Computed values

- FNbO7Ta2 (Cm): r2SCAN meta-GGA volume 14 Å³/atom
- Cu16La7O32Ta (P2): r2SCAN+U volume 12 Å³/atom
- As3Lu4Sb (Pm-3m): r2SCAN+rVV10 net moment 0.0 μB/atom
- Ba8K8Nb8PoS31 (Pm): HSEsol computed band gap 2.7 eV
- Ca3Lu4O9 (C2/m), ion: Cu, by: interstitial, directions: 1: a search for hops corrected in HSE06 (with a learned potential, which alone relaxed some or all structures) migration barrier for interstitial Cu along the easiest path, by HSE06 1.37 eV
- Cs6Li6Sc47In37Te96 (P-3m1), no spin: r2SCAN+rVV10 energy of formation -1.1 eV/atom
- HfTi2WC4 (P63/mmc), dilute Cu solute: r2SCAN meta-GGA heat of solution of Cu 3.36 eV, heat of solution of Cu at saturation 3.36 eV, change of volume by one atom of Cu 9.6 Å³, excess of the heat at saturation over that from the element 0.00 eV
- Ga2ZrSe4 (P3m1), (0001) surface: r2SCAN meta-GGA surface energy 0.0 J/m2